When tetragonal Nb8 Sn1 (I4/mmm) is calculated with MACE-MPA-0 (machine-learned potential), the bulk elastic modulus is 168 GPa.
When the orthorhombic Cu1 P1 S1 (010) surface (Pnma) (3.5 Å film) is calculated with GGA-PBEsol, the ionisation energy is 5.24 eV.
When the (010) surface of ScZrCoSi2 (C2/m) (7.7 Å film) is calculated with vdW-DF3-opt1, the density of states within about 0.2 eV of the Fermi energy is 0.906 states/eV per atom.
We ran GGA-PBEsol on the neutral point defect Vac_Sr (site 2 of 2) in orthorhombic Mo1 O8 Sr4 V1 (Cmmm) (28-atom cell) and found that its density of states within about 0.4 eV of the Fermi energy is 0.331 states/eV per atom and its maximum atom-resolved spin moment is 0.559 Bohr magnetons.